Computed values

When MgScTiS4 [Imma] is calculated with DFT-LDA (remark: doubtful: it includes the strain energy of another functional's geometry), the energy of formation is -1.7 eV/atom. When tetragonal Hf₃ZrO₈ [I4̄2m, #121] is calculated with r²SCAN, the energy of formation is -3.7 eV/atom. When orthorhombic CoNi₅Zn₆ [Cmmm, #65] is calculated with r²SCAN, the energy of formation is -0.2 eV/atom. We ran MS-PBEl on NiCuAl3 [P3m1] (remark: doubtful: it includes the strain energy of another functional's geometry) and found that its energy of formation is -0.4 eV/atom.